Simulation summary

We ran HISS on an O vacancy with 2 added H atoms near the amorphous Al₂O₃/bixbyite In₂O₃(001) interface (0.1 Å into the amorphous Al2O3 from interface 1) (remark: one site in one model; one charge is only metastable; the passivant doesn't stay bonded at the defect; its depth differs with its charge; the same calculation in HSE06 missed its lab check) and found that its +2/+1 thermodynamic transition level with respect to the VBM of bixbyite In₂O₃ is 6.83 eV and its +2/0 thermodynamic transition level with respect to the VBM of bixbyite In₂O₃ is 4.21 eV.